Calculated properties

| Compound | System | Method | Remark | Vineyard attempt frequency (along the slower of two perpendicular surface axes) [THz] | Magnitude of the saddle's imaginary frequency (along the slower of two perpendicular surface axes) [THz] |
|---|---|---|---|---|---|
| Ca adatom on a C15 Al₂Ca(100) slab terminated by Ca atoms | ideal cut, lowest-energy termination | r2SCAN | not checked against measurements; uses lower magnetic states in which it wasn't relaxed; this ideal face wouldn't be stable in equilibrium | 2.1 | 0.8 |